9R-barium ruthenate, Y_{Ba} defect (site 2 of 2), 1/6 substitution
functional: r2SCAN+SOC
average DOS within approximately ±0.4 eV of the Fermi level: 0.557 states/eV per atom